Calculated properties

TASK run on CdHgP4 (Pc, monoclinic) finished: calculated direct–fundamental bandgap difference (TASK) = 0.13 eV
TASK run on BeCaBCN (Fmmm, orthorhombic) finished: calculated direct–fundamental bandgap difference (TASK) = 0.78 eV
TASK run on GaInSe3S2 (Cc, monoclinic) finished: calculated direct–fundamental bandgap difference (TASK) = 0.10 eV
TASK run on InMg4AsSe4 (R3m, rhombohedral) finished: calculated direct–fundamental bandgap difference (TASK) = 0.00 eV
TASK run on InY2N3 (Immm, orthorhombic) finished: calculated direct–fundamental bandgap difference (TASK) = 0.37 eV
TASK run on ZnSrSiS4 (P3_1, trigonal) finished: calculated direct–fundamental bandgap difference (TASK) = 0.06 eV
TASK run on metaboric acid (Pna2_1, orthorhombic) finished: calculated direct–fundamental bandgap difference (TASK) = 0.05 eV
TASK run on CaSiTeO6 (P312, trigonal) finished: calculated direct–fundamental bandgap difference (TASK) = 0.32 eV
TASK run on SnCaSr2BaSeS4 (Cmc2_1, orthorhombic) finished: calculated direct–fundamental bandgap difference (TASK) = 0.00 eV
TASK run on Ba2AuInO4 (P4/mmm) finished: calculated direct–fundamental bandgap difference (TASK) = 0.28 eV
TASK run on r-boron monosulfide (R-3m, rhombohedral) finished: calculated direct–fundamental bandgap difference (TASK) = 0.89 eV
TASK run on La3Ge6N11 (P4bm, tetragonal) finished: calculated direct–fundamental bandgap difference (TASK) = 0.00 eV